Calculated properties

Tl2U3NpO12 (space group R-3m)
functional: r2SCAN shifted to the HSE06 gap
direct absorption edge (α = 1 μm⁻¹): 2.77 eV
calculated absorption threshold measured from the band-gap energy: 0.07 eV
direct absorption edge (α = 10 μm⁻¹): 3.57 eV
α_dir(589 nm): 0.00 per μm
η_max of an ideal 0.5 μm thick solar cell (direct transitions only): 6.1 %

La₈CoAg₂ (space group No. 12)
functional: r2SCAN meta-GGA
incompressibility: 29 GPa

Y₃RuI₃ (space group No. 11)
functional: r2SCAN+rVV10
modulus of rigidity (G): 19.0 GPa
Young modulus: 47.3 GPa
transverse contraction ratio: 0.24
volumetric mass density: 5.63 g/cm3
hydrostatic bulk modulus: 29.8 GPa
universal elastic anisotropy index: 0.23

FeRh₅Zn₂ (space group No. 139)
functional: r2SCAN meta-GGA
Fe-site Vzz: -1.58 ×10²¹ V/m²
iron electric field gradient (EFG) asymmetry parameter: 0.00
Zn-site Vzz: -1.24 ×10²¹ V/m²
zinc electric field gradient (EFG) asymmetry parameter: 0.00
magnitude of the Zn quadrupole coupling constant: 3.66 MHz
position of the highest-frequency peak in the zinc NQR spectrum: 1.10 MHz

NaTi2(PO4)3 (space group R-3c)
functional: r2SCAN meta-GGA
basal-plane hole effective mass: 1.4 m_e
mh* (∥ c): 5.8 m_e

TiTaO₄ (space group No. 65)
functional: r2SCAN+U
largest sphere-integrated spin magnetic moment: 0.69 μ_B

Ti₆FeTe₂ (space group No. 189)
functional: r2SCAN meta-GGA
absorptive part of the interband relative permittivity at 3 eV: 19
absorptive part of the interband relative permittivity at 5 eV: 7.4

RuZn3 (space group Pm-3m)
functional: r2SCAN meta-GGA
mean Bader atomic volume of ruthenium: 17.1 Å^3
mean Bader atomic volume of zinc: 12.1 Å^3